DFT results

ωB97M-V//ωB97X-D3(BJ) gives O atom elimination from NbOF upon gas-phase electron capture to leave the NbF⁻ anion (remark: not checked against measurements; a ground state's spin is unsure) a 0 K thermochemical threshold energy of 6.43 eV.

B2GP-PLYP-D3(BJ)//ωB97X-D3(BJ) gives ion-pair production in the gas phase (e + IrF2Cl2 → IrF2Cl⁺ + Cl⁻ + e) (remark: not checked against measurements; a ground state's spin is unsure) a 0 K thermochemical threshold energy of 9.35 eV.

PBE0-D3(BJ)//ωB97X-D3(BJ) predicts that the gas-phase ion-pair formation e⁻ + ZrCl2(OEt) → ZrCl2⁻ + OEt⁺ (rearranged) + e⁻ (remark: not checked against measurements) has a 0 K thermochemical threshold energy of 10.21 eV.

r2SCAN-D4//ωB97X-D3(BJ) gives the gas-phase dissociative electron attachment e⁻ + B(OiPr)2 → B(OiPr) + OiPr⁻ (remark: not checked against measurements) a 0 K thermochemical threshold energy of 2.18 eV.

PBE0-D3(BJ)//ωB97X-D3(BJ) gives the ion-pair process e⁻ + CoCl2(C2H4) → [CoCl2]⁻ + [C2H4]⁺ + e⁻ (gas phase) (remark: not checked against measurements) a 0 K thermochemical threshold energy of 8.39 eV.

r2SCAN-D4//ωB97X-D3(BJ) predicts that the gas-phase ion-pair formation e⁻ + Sn(NHMe)4 → Sn(NHMe)3⁻ + NHMe⁺ (rearranged) + e⁻ (remark: not checked against measurements) has a 0 K thermochemical threshold energy of 6.65 eV.

B2GP-PLYP-D3(BJ)//ωB97X-D3(BJ) predicts that Br atom elimination from CH2BrI upon gas-phase electron capture to leave the CH2I⁻ anion (remark: not checked against measurements) has a 0 K thermochemical threshold energy of 1.67 eV.

ωB97M-V//ωB97X-D3(BJ) predicts that the gas-phase ion-pair formation e⁻ + Ti(NMe2)(OH) → Ti(NMe2)⁺ + OH⁻ + e⁻ (remark: not checked against measurements) has a 0 K thermochemical threshold energy of 9.33 eV.

r2SCAN-D4//ωB97X-D3(BJ) gives the gas-phase dissociative ionization e⁻ + HfCpCl → HfCl⁺ + Cp + 2 e⁻ (remark: not checked against measurements; a ground state's spin is unsure) a 0 K thermochemical threshold energy of 11.55 eV.

CCSD(T)//ωB97X-D3(BJ) gives the gas-phase ion-pair formation e⁻ + CHClBrI → CClBrI⁺ + H⁻ + e⁻ (remark: not checked against measurements) a 0 K thermochemical threshold energy of 10.95 eV.

r2SCAN-D4//ωB97X-D3(BJ) gives the gas-phase dissociative ionization e⁻ + BMeBr2 → BBr2 + CH3⁺ + 2 e⁻ (remark: not checked against measurements) a 0 K thermochemical threshold energy of 14.27 eV.

CCSD(T)//ωB97X-D3(BJ) predicts that the gas-phase dissociative electron attachment e⁻ + SbH2(SiMe3) → SbH(SiMe3)⁻ + H (remark: not checked against measurements) has a 0 K thermochemical threshold energy of 1.16 eV.

B2GP-PLYP-D3(BJ)//ωB97X-D3(BJ) predicts that the gas-phase ion-pair formation e⁻ + Mo(NtBu)Br → MoBr⁻ + NtBu⁺ (rearranged) + e⁻ (remark: not checked against measurements) has a 0 K thermochemical threshold energy of 9.70 eV.

B2GP-PLYP-D3(BJ)//ωB97X-D3(BJ) predicts that dissociative electron attachment to gas-phase RuH(CO)2 producing RuH(CO)⁻ and CO (remark: not checked against measurements; a ground state's spin is unsure; spin-contaminated) has a 0 K thermochemical threshold energy of 0.67 eV.

CCSD(T)//ωB97X-D3(BJ) gives the gas-phase dissociative electron attachment e⁻ + SiF2(NEt2) → SiF2 + NEt2⁻ (remark: not checked against measurements) a 0 K thermochemical threshold energy of 1.29 eV.

CCSD(T)//ωB97X-D3(BJ) predicts that the gas-phase reaction of Bi(SiH3) with a free electron to produce Bi and the SiH3⁻ anion (remark: not checked against measurements) has a 0 K thermochemical threshold energy of 0.47 eV.